## Cs4Br3I [Cmmm]
r2SCAN results
one-third of the trace of the high-frequency dielectric tensor: 2.495
orientationally averaged refractive index in the long-wavelength limit: 1.580

## Cu1 Pd1 Zn2 [#123]
AM05 results
lowest optical-branch frequency at the BZ center (negative for an imaginary mode): 120.2 cm-1

## As7 N1 Sn4 [#146]
vdW-DF2 results
formation enthalpy: 0.18 eV per atom

## Ag1 Ge2 Ir1 Sr1 [#119]
PBEsol results
mass per unit volume: 9.004 g/cm3
mean nearest-neighbor separation: 2.689 angstrom
cell length a: 4.313 angstrom
lattice parameter c: 10.56 angstrom
⟨d_NN⟩ (Ag site, 4-fold coordination): 2.531 angstrom